Computed values

Compound, Symmetry, System, Functional, Remark, Calculated band gap [eV], observed
SbB4As5, R3m, -, DFT-PBEsol, -, 0.00, -
LiH2N, "P-421m, no. 113", -, HSE06@PBE, -, 5.36, -
hydrogen chloride (HCl), "I4mm, no. 107", 4 GPa, HSE06@PBE, -, 5.82, -
SnMoS4, "P-6m2, no. 187", -, LDA (VWN), doubtful: the gap is so narrow that the bands may be crossed or inverted, 0.03, -
NbCrN2, "Pmm2, no. 25", uniaxially strained by +2.4% along [001], DFT-PBE, -, 0.00, -
ScB3N4, "Imm2, no. 44", 3 GPa, r2SCAN+rVV10, -, 0.00, -
V2MoO8, -, nanosheet, DFT (r2SCAN), -, 1.58, -
silica (SiO2), "P3121, no. 152", -, GW (G0W0@PBE), -, 9.02, "band gap 9.0 eV (quartz, approximate)"